Si–O bond scission in SiF₃-OSi(OH)₃, a molecular model of SiO₂, via acidic hydrolysis with H₃O⁺ in water, 2 added explicit waters, c(etchant) = 1 mol/L, along the associative path
functional: ωB97M-V/SMD//B3LYP-D4
remark: this method missed its lab check; probably too high, as the hydronium must stay beside the bond
ΔE_elec of the reactant complex vs. separated reactants: -33.7 kJ mol⁻¹
ΔE_elec of TS1 (Si-O formation) vs. separated reactants: -25.2 kJ mol⁻¹
electronic energy of formation of the first intermediate (adduct) from the isolated reactants: -29.2 kJ mol⁻¹
electronic energy at the second saddle point (forming Si···O bond) with the separated reactants taken as zero: -5.1 kJ mol⁻¹
relative electronic energy of the second intermediate (adduct, separated reactants set to zero): -20.6 kJ mol⁻¹
TS3 electronic energy (H transfer, vs. free reactants): -11.7 kJ mol⁻¹

aqueous AlF₂(H₂O)-OAl(OH)₂(H₂O) + HCl reaction (Al–O cleavage, Al₂O₃ cluster model), reactants plus 3 explicit H2O, preformed etchant complex conc. 1 M, incoming group attaches to the metal first
functional: ωB97M-V/SMD//B3LYP-D4
remark: this method missed its lab check; includes the metal's uptake of water; the metal may hold too few waters; forms with a further bridge, which can be much lower, were left out
ΔE_elec of the reactant complex vs. separated reactants: -140.0 kJ mol⁻¹
ΔE_elec of TS1 (Al-Cl formation) vs. separated reactants: -109.7 kJ mol⁻¹
electronic energy of the intermediate (bond intact, new non-water ligand on the metal) relative to separated reactants: -124.5 kJ mol⁻¹
electronic energy of the post-reaction complex with respect to the separated reactants: -92.7 kJ mol⁻¹

Al–N bond scission in AlCl₂(H₂O)-NHAl(OH)₂(H₂O), a molecular model of AlN, via acidic hydrolysis with H₃O⁺ in water, reactants plus 3 explicit H2O, etchant conc. 1 M, hydrolysis route
functional: ωB97M-V/SMD//B3LYP-D4
remark: this method missed its lab check; includes the metal's uptake of water; the metal may hold too few waters; forms with a further bridge, which can be much lower, were left out
ΔE_elec of the reactant complex vs. separated reactants: -105.8 kJ mol⁻¹
electronic energy change from isolated reactants to the transition state for aluminum–nitrogen bond cleavage: -54.3 kJ mol⁻¹
electronic energy of the post-reaction complex with respect to the separated reactants: -175.8 kJ mol⁻¹

the aqueous cleavage of the Si-N bond of Si(NHSiH3)3-NH2 (a cluster model of silicon nitride) by H3PO4 with H3O⁺, 3 further explicit waters, etchant at 1 mol/L, its parts already together, associative path
functional: ωB97M-V/SMD//B3LYP-D4
remark: this method missed its lab check
ΔE_elec of the reactant complex vs. separated reactants: -91.2 kJ mol⁻¹
ΔE_elec of TS1 (Si-O formation) vs. separated reactants: -93.8 kJ mol⁻¹
electronic energy of formation of the first intermediate (adduct) from the isolated reactants: -104.9 kJ mol⁻¹
ΔE_elec of the H-transfer transition state TS2 vs. separated reactants: -99.6 kJ mol⁻¹
relative electronic energy of the second intermediate (adduct, separated reactants set to zero): -142.6 kJ mol⁻¹
E_elec(TS3, Si–N cleavage) − ΣE_elec(isolated reactants): -107.1 kJ mol⁻¹

the aqueous cleavage of the Ge-Si bond of Ge(OH)2-Si on an edge of a ten-atom cage cut from silicon and capped with H, as on a (100) face, with Si elsewhere (a cluster model of SiGe) by HF, 3 further explicit waters, etchant at 1 mol/L, associative path
functional: ωB97M-V/SMD//B3LYP-D4
remark: this method missed its lab check
ΔE_elec of the reactant complex vs. separated reactants: -45.1 kJ mol⁻¹
ΔE_elec of TS1 (Ge-F formation) vs. separated reactants: -13.2 kJ mol⁻¹
electronic energy of formation of the first intermediate (adduct) from the isolated reactants: -18.2 kJ mol⁻¹
E_elec rel. to isolated reactants (2nd intermediate, bond broken, new group on centre): 60.7 kJ mol⁻¹
ΔEel for separated reactants → TS3 (2 H transferred): 88.6 kJ mol⁻¹
electronic energy of the post-reaction complex with respect to the separated reactants: -51.7 kJ mol⁻¹

oxidation of GeH₂(OH)-SiH₃ (cluster model of SiGe) at the Ge-Si bond by CH₃CO₃H in the presence of HF in water, 1 mol dm⁻³ preassociated etchant, 3 further water molecules treated explicitly, oxidation in more than one elementary step
functional: ωB97M-V/SMD//B3LYP-D4
remark: this method missed its lab check
ΔE_elec of the reactant complex vs. separated reactants: -36.4 kJ mol⁻¹
ΔE_elec of TS1 (Si-O formation) vs. separated reactants: 30.9 kJ mol⁻¹
intermediate (bond intact) ΔEel vs. infinitely separated reactants: 9.8 kJ mol⁻¹
electronic energy of the second transition state relative to the separated reactants (Ge-O forms, Ge-Si breaks, O-O breaks and 3 H transfers): 25.6 kJ/mol
electronic energy of the post-reaction complex with respect to the separated reactants: -501.7 kJ mol⁻¹

the aqueous cleavage of the Si-N bond of Si(NH2)2-NH in the ring Si(NH2)2NH(SiH2NH)3 (a cluster model of silicon nitride) by F⁻, 3 further explicit waters, etchant at 1 mol/L, associative path
functional: ωB97M-V/SMD//B3LYP-D4
remark: this method missed its lab check
ΔE_elec of the reactant complex vs. separated reactants: -48.2 kJ mol⁻¹
ΔE_elec of TS1 (Si-F formation) vs. separated reactants: -13.2 kJ mol⁻¹
electronic energy of formation of the first intermediate (adduct) from the isolated reactants: -47.5 kJ mol⁻¹
ΔE_elec of the H-transfer transition state TS2 vs. separated reactants: 14.6 kJ mol⁻¹
relative electronic energy of the second intermediate (adduct, separated reactants set to zero): 0.0 kJ mol⁻¹
electronic energy of adduct INT3 minus the sum of the electronic energies of the isolated reactants: 0.0 kJ mol⁻¹

the aqueous oxidation of the Si-H bond of Si(SiH3)3-H (a cluster model of silicon) by Cl2, 3 further explicit waters, etchant at 1 mol/L
functional: ωB97M-V/SMD//B3LYP-D4
remark: this method missed its lab check
ΔE_elec of the reactant complex vs. separated reactants: -26.4 kJ mol⁻¹
electronic energy of the post-reaction complex with respect to the separated reactants: -366.6 kJ mol⁻¹